Simulation summary

At the r2SCAN with half a core hole level, a random O atom in amorphous Ga-Zn-O with Ga:Zn = 2:1 (free of defects) (remark: such values missed their lab check; a learned potential made the glass) shows an onset of the O K-edge absorption (where the cross-section reaches 0.25 Mb, with 1 eV broadening, calibrated to ZnO's measured peak, mean over 64 sites) of 532.76 eV, an onset of the O K-edge absorption (where the cross-section reaches 0.25 Mb, with 1 eV broadening, calibrated to ZnO's measured peak, lowest of 64 sites) of 531.74 eV, an onset of the O K-edge absorption (where the cross-section reaches 0.25 Mb, with 1 eV broadening, calibrated to ZnO's measured peak, highest of 64 sites) of 533.59 eV, a scatter (1σ) of the onset of the O K-edge absorption (over 64 sites) of 0.43 eV, an onset of the O K-edge absorption (where the cross-section reaches 0.25 Mb, with 1 eV broadening, calibrated to ZnO's measured peak, mean over the 30 sites where it's bonded to 2 Ga and 1 Zn) of 532.75 eV and an onset of the O K-edge absorption (where the cross-section reaches 0.25 Mb, with 1 eV broadening, calibrated to ZnO's measured peak, mean over the 4 sites where it's bonded to 2 Ga and 2 Zn) of 532.86 eV.
At the ωB97M-V//ωB97X-D3(BJ) level, the oxidative addition reaction Rh(Me-amd)(CO)(g) + CH4(g) → RhH(Me-amd)(CH3)(CO)(g) (Me-amd: N,N'-dimethylacetamidinate) (remark: this method missed its lab check on activation energies) shows an activation enthalpy at 298 K (from separated reactants, singlet path) of -11.1 kJ/mol.
At the r2SCAN on r2SCAN+rVV10 geometries level, a Mo atom (bonded to 2 O and 2 Cl) of intact adsorbed MoO2Cl2 on bare Si(100), with buckled dimers (p(2×2)) (coverage 0.85 per nm²) (remark: at best metastable, as a reacted form is lower; less sure, as electrons probably drifted into a level that the hole pulls down) shows a Bader charge of Mo (with the core hole, counting its charge) of 1.70 e, a local spin moment of Mo (with the core hole) of 2.10 μB and an adsorbate's gain of Bader electrons with the core hole (which overstates the charge transfer) of 0.89.
According to DD-r2SCAN, a Ni-on-Mg substitution (Ni_Mg) in MgO [#225] (net magnetization 2 μB (q = 0), 1 μB (q = -1)) (remark: such values missed their lab check) has a relaxation energy (charge 0, from the geometry of charge -1) of 1.46 eV, a Huang Rhys factor (charge 0, from the geometry of charge -1) of 20, an effective phonon energy (charge 0, along the 0/-1 configuration coordinate) of 68 meV, a relaxation energy (charge -1, from the geometry of charge 0) of 1.49 eV, a Huang Rhys factor (charge -1, from the geometry of charge 0) of 20 and an effective phonon energy (charge -1, along the 0/-1 configuration coordinate) of 68 meV.
According to PBEsol on HSE06 geometries, the Sc–O complex (Sc_Si–O_i) in 4H-SiC [#186] (4H polytype, charge +1, spin 1, on the quasi-cubic site of Si, about C1 symmetry, nucleus: Sc with 1 O at 2.03 Å and 5 C at 2.08 to 2.63 Å, part of the defect, 2.48 Å from the atom with the most spin) (remark: transition-metal guests' couplings missed their lab check; the ground state is unsure; the orbital term is left out, and may be large) has an isotropic ⁴⁵Sc hyperfine coupling a of -15.0 MHz and an axial ⁴⁵Sc hyperfine coupling b (A∥ = a + 2b) of 12.6 MHz.
At the harmonic transition-state theory on RPBE//rev-vdW-DF2 level, the reaction SiI2N(CH3)2* → SiIN(CH3)2* + I* on Si/Ti-terminated C54-TiSi2(131) (axes a < b < c) (remark: a bond is so stretched that an adsorbate may be little more than its pieces; no saddle was found on the path) shows a log10 of the backward rate constant in s⁻¹ (300 °C, per site at unit coverages) of 0.9.
At the HSE06 (partly with r2SCAN force constants) + T-matrix level, Na on Si's site in zinc-blende GeSi [F-43m] (ordered model, neutral, 1 unpaired electron) (remark: not checked against measurements; leaves out scattering by the defect's spin or reorientation; the change in the bonds probably reaches beyond the atoms calculated; rough, as its spin state depends on the k-points; the real, disordered material conducts heat much less well; rough, as an atom is too loosely held to be harmonic) shows a lowest resonant phonon-scattering frequency (sharp or broad, from the scattering phase shifts) of 0.31 THz.
According to GGA-PBEsol, He migration by the interstitial mechanism in rock-salt TaC [Fm-3m] (path: the lowest for long-range travel) (remark: not checked against measurements) has a migration barrier at a hydrostatic volume change of -1.5% of 0.722 eV, a migration barrier at a hydrostatic volume change of +1.5% of 0.611 eV, a migration barrier at -2% biaxial strain in the (001) plane in the most favourable orientation of 0.500 eV, a migration barrier at +2% biaxial strain in the (001) plane in the most favourable orientation of 0.226 eV, a migration barrier at -1% strain under uniaxial stress along [100] in the most favourable orientation of 0.536 eV and a migration barrier at +1% strain under uniaxial stress along [100] in the most favourable orientation of 0.538 eV.
At the HSE level, the N–Ta complex (N_O–Ta_Hf) in HfZrO4 [#7] (polar orthorhombic phase, Hf and Zr in alternate (001) planes, charge +1, spin 1/2, on the O site with 2 Hf and 1 Zr at a mean 2.11 Å, about C1 symmetry, nucleus: Ta with 1 N at 2.00 Å and 6 O at 2.01 to 2.17 Å, part of the defect, 2.0 Å from the atom with the most spin) (remark: this charge is never the stable one) shows a net spin on the atom (in its Voronoi cell) of -0.012 electrons, a net s spin on the atom (in its PAW sphere) of -0.021 electrons, a net d spin on the atom (in its PAW sphere) of -0.015 electrons and a net f spin on the atom (in its PAW sphere) of 0.005 electrons.
According to HSE, an As-on-O substitution (As_O) in monoclinic ZrO2 [#14] (3-fold Zr-coordinated O site, mean distance 2.09 Å, total magnetic moment 1 μB for q = +6 and 0 μB for q = +5, metastable configuration for q = +5) (remark: it has rearranged away from the named sites; one charge is never the lowest (negative U); an unsure charge correction; such values missed their lab check) has a relaxation energy (charge +6, from the geometry of charge +5) of 1.29 eV, a Huang Rhys factor (charge +6, from the geometry of charge +5) of 40, an effective phonon energy (charge +6, along the +6/+5 configuration coordinate) of 27 meV, a relaxation energy (charge +5, from the geometry of charge +6) of 1.54 eV, a Huang Rhys factor (charge +5, from the geometry of charge +6) of 46 and an effective phonon energy (charge +5, along the +6/+5 configuration coordinate) of 30 meV.
According to LAK, substitutional Ti on the Hf site in the Ti3AlC(001)/m-HfO2(001)/Ti3AlC(001) metal–insulator–metal stack (site in the monoclinic-phase HfO2 film with 7 O bonds, 8.4 Å from the electrode's outermost plane at interface 2, 7.5×10¹³ cm⁻²) (remark: one site in one model) has a charge state at the electrode's Fermi level of -1 e, a number of Bader electrons that the electrode gains from the defect of -0.17 and a Bader charge of the Ti atom of 2.08 e.
At the r2SCAN+rVV10//rev-vdW-DF2 level, the reaction Al(EtCp)(CH3)2* → Al(CH3)2* + (EtCp)* on Al-terminated NiAl(100) (remark: the same calculation in rev-vdW-DF2 missed its lab check; an adsorbate's ring lies on the surface, and has nearly left its metal; no saddle, as the path falls straight to the products) shows an energy of the proposed path's top above the adsorbed reactant of 0.09 eV.
According to HSE06 on r2SCAN geometries, an O atom (bonded to 3 In and 1 Ga; 3.24 Å from the defect) at interstitial H (charge +1; as a hydroxyl; nearest metals Zn at 2.6 Å, Ga at 2.8 Å, In at 2.8 Å, In at 2.8 Å and Ga at 2.9 Å) in amorphous In-Ga-Zn oxide (In:Ga:Zn = 2:1:3) (remark: such values missed their lab check; a learned potential made the glass; includes a lasting rearrangement of the glass) has a quadrupole coupling C_Q of ¹⁷O of 3.32 MHz.
According to r2SCAN molecular dynamics, the recoil ejection of In from the surface of uncovered InP(110) substrate (single trajectory, 6.631 eV given to the In 0.64 Å lower than the top atom of the slab (3 In-P bonds to the surface), directed 25° off the outward normal along a random unobstructed azimuth, 1.47 nm² lateral cell, 0 K) has a force pulling the In back (at 18.98 fs) of 1.89 eV/Å, a force pulling the In back (at 37.04 fs) of 2.35 eV/Å, a force pulling the In back (at 57.46 fs) of 1.13 eV/Å, a force pulling the In back (at 79.76 fs) of 0.82 eV/Å, a force pulling the In back (at 103.83 fs) of 0.91 eV/Å and a force pulling the In back (at 133.05 fs) of 0.86 eV/Å.
At the r²SCAN level, the polar Pca2₁ phase of Hf0.5Zr0.5O2 doped with N on 3.12% of anion sites and compensated by vacancies on 1.56% of O sites (epitaxially strained to the (111) plane of the polar phase at +2% biaxial strain, in its own lowest-energy orientation, single Hf16Zr16O61N2 SQS) (remark: not checked against measurements) shows an energy relative to the polar Pca21 film of 0.0 meV per formula unit.
According to HSE06 ΔSCF on r2SCAN+rVV10 geometries, an O atom (bonded to H and C; donating an H bond to F) of intact adsorbed CF3COOH on monoclinic HfO2(-111) fluorinated to 18.3 F atoms/nm² (coverage 0.76 × 10¹⁴ cm⁻²) (remark: its lab check passed, but had no case like this; the surface is metastable, as it has a lower form; a bond of the surface opens) has a core-level O 1s binding energy (from the vacuum level of the adsorbate-free surface, calibrated to one measured line) of 541.10 eV and a core-level O 1s binding-energy shift (relative to the substrate's own line) of 3.16 eV.
At the HSE06 on r2SCAN geometries level, an O atom (bonded to 3 Ga; 3.58 Å from the defect) at an O vacancy (charge 0; the missing O was bonded to 1 In and 2 Zn; nearest metals Zn at 1.6 Å, In at 1.6 Å, Zn at 1.9 Å, Ga at 3.4 Å and Ga at 3.6 Å) in amorphous phase of In-Ga-Zn-O with 1:2:1 cation stoichiometry (remark: such values missed their lab check; a learned potential made the glass) shows a quadrupole coupling C_Q of ¹⁷O of 4.49 MHz.
According to PBE0-D3(BJ)/SMD//B3LYP-D4, the aqueous reaction H3PO4 + SiF3(OGa(OH)2(H2O)) → SiF3(OP(O)(OH)2) + Ga(OH)3(H2O) (undissociated molecules at 1 mol/L in pure water, no explicit solvent) (remark: checked against only a few measurements) has a Gibbs energy of reaction at 25 °C of 45.2 kJ/mol.
At the r²SCAN level, vacancy-assisted Cd migration in MoN [#62] (on the Mo site, paired with a V_Mo, axes b < c < a) (remark: a structure wasn't relaxed in its final electronic state) shows a Bader charge of Cd (in the lowest state) of 1.10 e, a magnetic moment of Cd (in the lowest state) of 0 μB, a relaxation volume (in the lowest state) of 0.7 Å³, a shortest Cd-N distance (in the lowest state) of 2.17 Å and a shortest Cd-Mo distance (in the lowest state) of 2.78 Å.
According to r2SCAN+rVV10, one Ne atom in ZrSiO4 with an amorphous structure (at one cell's bottleneck, in a ring of 2 Zr, 3 Si and 5 O atoms, centred 1.86 Å from the nearest atom of the undisturbed glass, closest contact Ne to O 2.29 Å) (remark: not checked against measurements; a learned potential made the glass) has a barrier to permeation (highest point of the easiest path through the glass, relative to the free gas) of 1.19 eV, a barrier to diffusion (highest point of the easiest path through the glass, relative to the lowest site) of 1.28 eV and a zero-point correction to the barrier to permeation of 0.04 eV.
At the transition-state theory on r2SCAN+rVV10 level, the etch step (*Ge)2Ge(OH)2 + H2O(g) + H2O(g) → (*Ge)Ge(OH)3 + *GeH + H2O(g) (H2O breaking the Ge-Ge back bond, with a second H2O as the proton's relay; once the site has reacted with 1 H2O) on Ge(100)-2×1 with the dangling bond of every dimer atom saturated by one H (simulation cell of 1.28 nm²) (remark: this method missed its lab check on barriers) shows a log10 of the rate constant of crossing the barrier in s⁻¹ (from the adsorbed state, 25 °C) of -22.9, a log10 of the rate constant of crossing the barrier in s⁻¹ (from the adsorbed state, 250 °C) of -8.0 and a log10 of the rate constant of crossing the barrier in s⁻¹ (from the adsorbed state, 600 °C) of -0.1.
At the r2SCAN ΔSCF on r2SCAN+rVV10 geometries level, a C atom (bonded to 3 H and O) of intact adsorbed MeOH on C-type (bixbyite) In2O3(111) without adsorbates (coverage 0.56 × 10¹⁴ cm⁻²) shows a core-level C 1s binding energy (from the vacuum level of the adsorbate-free surface, calibrated to one measured line) of 291.99 eV.
At the r²SCAN level, an isolated 0.45 nm thick (10-11) slab of Ti [#194] (4 atomic layers, Ti termination top and bottom, bulk-truncated d12 = 0.37 Å) (remark: magnetic here, unlike the bulk, perhaps spuriously) shows a largest atomic magnetic moment of 0.94 μB, a lowest atomic magnetic moment (negative if opposed to the largest) of -0.93 μB and a net sum of the atomic magnetic moments (per 4-atom cell) of 0.01 μB.
At the r²SCAN level, an O atom (bonded to 2 Ga and 1 Zn; 2.10 Å from the defect) at interstitial H (charge +1; as a hydroxyl; nearest metals Zn at 2.4 Å, Ga at 2.4 Å, Zn at 2.4 Å, Ga at 2.6 Å and Zn at 3.0 Å) in amorphous Ga-Zn oxide (Ga:Zn = 1:1) (remark: not checked against measurements; a learned potential made the glass; without the cell's charged background, about 0.2 eV higher per unit of positive charge; with the core hole its sign may differ) shows an initial-state O 1s binding-energy shift (relative to its element's mean in the defect-free film) of 0.15 eV and an initial-state O 1s binding-energy shift (relative to the same atom without the defect) of 0.23 eV.